Simulation summary

Within DFT-PBEsol, the neutral Pt(Si) defect in tetragonal GaPtSi (P4/nmm, no. 129) (24-atom host supercell) is found to have a density of states within about 0.4 eV of the Fermi level of 0.376 states/eV per atom.
rhombohedral Mo3N4Zr3 (R32, no. 155) was studied in r2SCAN-L, where its density of states within about 0.4 eV of the Fermi level equals 0.506 states/eV per atom.
Within WC, Ti5Nb5Mo2 (C2/m) is found to have a density of states within about 0.4 eV of the Fermi level of 1.468 states/eV per atom.
Within DFT-r2SCAN, a neutral Nb vacancy in Nb3Mo5 (Im-3m) (32-atom cell) is found to have a density of states within about 0.4 eV of the Fermi level of 0.676 states/eV per atom.
triclinic ordered InP0.5Sb0.5 (P-1, no. 2) was studied in DFT-r2SCAN, where its density of states within about 0.4 eV of the Fermi level equals 0.285 states/eV per atom.
monoclinic S7Y5 (C2/m, no. 12) was studied in rev-vdW-DF2, where its density of states within about 0.4 eV of the Fermi level equals 0.174 states/eV per atom.
tetragonal GaZn2 (I4/mmm, no. 139) was studied in DFT-PBEsol, where its density of states within about 0.4 eV of the Fermi level equals 0.266 states/eV per atom.
Within DFT (LDA), tetragonal Ge2OSc4 (I4/mmm, no. 139) is found to have a density of states within about 0.4 eV of the Fermi level of 0.784 states/eV per atom.